DFT results

* Li2CdTl in F-43m, (110) surface, 9.5 Å film: DFT-PBEsol surface energy 0.72 J m⁻²
* ZnSnPAs in I2_12_12_1, #24, Pb incorporated on the Sn sublattice (Pb_Sn), with 10% lead: DD-r2SCANH computed max. energy gap near EF 1.004 eV, computed energy of the lowest unoccupied state relative to the highest occupied state 1.004 eV